* a-InGaZnO₄ at a low density of 5.24 g/cm³, O atom (bonded to 1 In, 1 Ga and 2 Zn; 2.58 Å from the defect) at interstitial H (charge +1; as a hydroxyl; nearest metals Ga at 2.4 Å, Zn at 2.5 Å, In at 2.9 Å, Zn at 2.9 Å and Zn at 3.0 Å): HSE06 on r2SCAN geometries (remark: such values missed their lab check; a learned potential made the glass; includes a lasting rearrangement of the glass) C_Q(¹⁷O) -2.58 MHz